Computed values

SnSi<sub>3</sub>C<sub>4</sub> (space group P-43m), ε_[111] = -3.6%, uniaxial | r2SCAN | strain-induced change in total energy 22.56 meV/atom | σ<sub>uniaxial</sub> (tensile > 0) -17.36 GPa
Ag3CuNi2Sn2 (space group Pm), +1% uniaxial strain along [001] | r2SCAN | strain-induced change in total energy 0.422 meV/atom | σ<sub>uniaxial</sub> (tensile > 0) 0.900 GPa
Cd<sub>2</sub>AsCl (space group P3m1), (0001) biaxial strain, ε = -1.2% | PBE | strain-induced change in total energy 2.382 meV/atom | mean in-plane stress (negative in compression) -0.940 GPa
α-Ti (space group P63/mmc), -2.4% biaxial strain in the (0001) plane | SevenNet-0 (machine-learned potential) | strain-induced change in total energy 4.091 meV/atom | mean in-plane stress (negative in compression) -1.532 GPa
WCo<sub>7</sub> (space group Pmm2), (100) biaxial strain, ε = +1.5% | PBE (remark: doubtful) | strain-induced change in total energy 6.013 meV/atom
GaAl<sub>3</sub>N<sub>4</sub> (space group Pm), ε_[100] = -3%, uniaxial | PET-MAD-S 1.6 (machine-learned potential) | strain-induced change in total energy 9.810 meV/atom | σ<sub>uniaxial</sub> (tensile > 0) -9.549 GPa
θ-Al<sub>2</sub>O<sub>3</sub> (space group C2/m), +2.25% shear, axes [001] and [010] | vdW-DF2 | strain-induced change in total energy 0.859 meV/atom | shear stress σ<sub>s</sub> 1.193 GPa
InAlP<sub>2</sub> (space group P-4m2), ε_[110] = +0.5%, uniaxial | PBE | strain-induced change in total energy 0.103 meV/atom | σ<sub>uniaxial</sub> (tensile > 0) 0.354 GPa
PdSe2O5 (space group C2/c), -1% biaxial strain in the (010) plane | rev-vdW-DF2 | strain-induced change in total energy 0.703 meV/atom | mean in-plane stress (negative in compression) -0.508 GPa
InGaSe<sub>2</sub> (space group P-6m2), (0001) biaxial strain, ε = +1.6% | PET-OMAD-S+D3(BJ) (machine-learned potential) | strain-induced change in total energy 3.736 meV/atom | mean in-plane stress (negative in compression) 1.461 GPa
RuCo (space group P3m1), +1.6% uniaxial strain along [0001], other dimensions held | MACE-MPA-0 (machine-learned potential) | strain-induced change in total energy 4.192 meV/atom | σ<sub>uniaxial</sub> (tensile > 0) 6.513 GPa
orthorhombic tridymite (SiO<sub>2</sub>) (space group C222<sub>1</sub>), (100) biaxial strain, ε = -2.4% | PBEsol | strain-induced change in total energy 5.640 meV/atom | mean in-plane stress (negative in compression) -2.067 GPa
In<sub>3</sub>GaTe<sub>4</sub> (space group I422), (110) biaxial strain, ε = -3% | PET-MAD-S 1.6 (machine-learned potential) | strain-induced change in total energy 9.416 meV/atom | mean in-plane stress (negative in compression) -1.680 GPa
WS<sub>3</sub> (space group Pm-3m), (111) biaxial strain, ε = +1.2% | r2SCAN | strain-induced change in total energy 2.688 meV/atom | mean in-plane stress (negative in compression) 1.456 GPa
Zr6CoAl2 (space group P-62m), +3% uniaxial strain along [11-20] | PET-OMat-S (machine-learned potential) | strain-induced change in total energy 6.127 meV/atom | σ<sub>uniaxial</sub> (tensile > 0) 3.251 GPa
MgO (space group R-3m), (0001) biaxial strain, ε = +1.5% | PBEsol | strain-induced change in total energy 4.811 meV/atom | mean in-plane stress (negative in compression) 5.661 GPa